First-principles data

compound; symmetry; case; theory; remark; result
Al1 N1 Ti2; P6_3/mmc; antimony diffusion via vacancies, substituting for Al, as a complex with a vacant Al site; DFT-r2SCAN; -; "antimony Bader net charge in the minimum-energy state -1.54 e; magnetic moment of Sb in the lowest-energy state 0 μ_B; ground-state relaxation volume 2.6 Å³; d_min(Sb-Ti) in the lowest-energy configuration 2.78 Å; d_min(Sb-Al) in the lowest-energy configuration 3.01 Å"
interstitial Sb atom in sp²-bonded a-BN; -; charge state +3, ground-state site in each structural model, averaged over models; DFT-r2SCAN; the glass is a bond-switching model; "net Bader charge of Sb 1.70 e; M_tot 0.0 μ_B"
Al3 Ni2; P-3m1; antimony replacing nickel (Sb_Ni); DFT-r2SCAN; -; "Sb Bader charge -1.63 e; Sb site moment, m(Sb) 0 μ_B; relaxation volume 17.8 Å³; closest Sb-Al contact 2.58 Å; closest Sb-Ni contact 2.68 Å"
N1 Nb2; P-31m; Sb_i migration; DFT-r2SCAN; -; "Bader charge on Sb at the saddle point -0.67 e; μ(Sb) at the transition state 0 μ_B; saddle-point relaxation volume 23.3 Å³; closest Sb-Nb contact in the saddle-point configuration 2.42 Å; closest Sb-N contact in the saddle-point configuration 2.82 Å"
Ru; P6_3/mmc; antimony diffusion via vacancies, substituting for Ru, as a complex with a vacant Ru site; DFT-r2SCAN; -; "Bader charge on Sb at the saddle point 0.41 e; μ(Sb) at the transition state 0 μ_B; saddle-point relaxation volume 4.4 Å³; closest Sb-Ru contact in the saddle-point configuration 2.51 Å"
Ir1 Si1; Pnma; antimony diffusion via vacancies, at a Si lattice site with a paired Si vacancy, cell axes ordered b < a < c; DFT-r2SCAN; -; "antimony Bader net charge in the minimum-energy state 0.73 e; magnetic moment of Sb in the lowest-energy state 0 μ_B; ground-state relaxation volume 3.9 Å³; d_min(Sb-Ir) in the lowest-energy configuration 2.55 Å; d_min(Sb-Si) in the lowest-energy configuration 2.75 Å"
Ni1 Si1; Pnma; antimony diffusion via vacancies, at a Si lattice site with a paired Si vacancy, cell axes ordered b < a < c; DFT-r2SCAN; -; "Bader charge on Sb at the saddle point 0.38 e; μ(Sb) at the transition state 0 μ_B; saddle-point relaxation volume 9.4 Å³; closest Sb-Ni contact in the saddle-point configuration 2.40 Å; closest Sb-Si contact in the saddle-point configuration 2.73 Å"
zinc-blende GaSb; F-43m; vacancy of Ga next to a vacancy of Sb, charge 0, atom: Sb with 4 Ga at 2.62 to 2.69 Å, 4.4 Å from the defect; DFT-r2SCAN; -; "ground-state q_Bader(Sb) -0.33 e; shift in the QTAIM atomic charge of Sb from its value in the defect-free crystal -0.02 e"
Al1 Ru1; Pm-3m; antimony replacing ruthenium (Sb_Ru); DFT-r2SCAN; -; "Sb Bader charge -0.72 e; Sb site moment, m(Sb) 0 μ_B; relaxation volume 9.0 Å³; closest Sb-Al contact 2.80 Å; closest Sb-Ru contact 2.88 Å"
Re; P63/mmc; Sb on Re's site; DFT-r2SCAN; -; "Sb Bader charge 0.08 e; Sb site moment, m(Sb) 0 μ_B; relaxation volume 4.7 Å³; closest Sb-Re contact 2.80 Å"
amorphous SiO2 surface at a coverage of 4.1 OH per nm²; -; "Sb atom (in C2H6NSb; bonded to N, and to 2 O of the surface) of the adsorbed product of the step O-H* + O-Sb(NMe2)2* → (O)2Sb(NMe2)* + HNMe2 (earlier: Sb(NMe2)3 binds at O-H and loses NMe2 as HNMe2), adsorption density 0.69 nm⁻²"; r2SCAN on r2SCAN+rVV10 geometries; "one small patch, and a learned potential made the glass; the surface is metastable, as it has a lower form; the product may have lower forms"; ground-state partial charge on Sb from Bader analysis 1.89 e
Al1 Mo3; Pm-3n; antimony diffusion via vacancies, from substitutional Sb on the Mo sublattice plus an Mo vacancy, the most stable pair having Sb on an Al site; DFT-r2SCAN; -; "Bader charge on Sb at the saddle point -0.67 e; μ(Sb) at the transition state 0 μ_B; saddle-point relaxation volume 5.9 Å³; closest Sb-Mo contact in the saddle-point configuration 2.58 Å; closest Sb-Al contact in the saddle-point configuration 3.11 Å"
antimony interstitial in amorphous SiBCN with 8% hydrogen; -; charge state +2, ground-state site in each structural model, averaged over models; DFT-r2SCAN; "the glass is a bond-switching model; the guest binds to a flaw of the glass in some cells; charge or spin leaves the guest in some cells"; "net Bader charge of Sb 0.81 e; M_tot 1 μ_B"
N1 W1; Pm-3m; Sb_i migration; DFT-r2SCAN; -; "Bader charge on Sb at the saddle point -0.09 e; μ(Sb) at the transition state 0 μ_B; saddle-point relaxation volume 25.1 Å³; closest Sb-W contact in the saddle-point configuration 2.42 Å; closest Sb-N contact in the saddle-point configuration 2.89 Å"